* cubic AsB in F4̄3m, migration of the antimony interstitial, path: the lowest for long-range travel, charge +1: DFT-r2SCAN (remark: it may have changed its form; not checked against measurements) lowest migration barrier over all orientations under +2% biaxial strain in the (001) plane 3.268 eV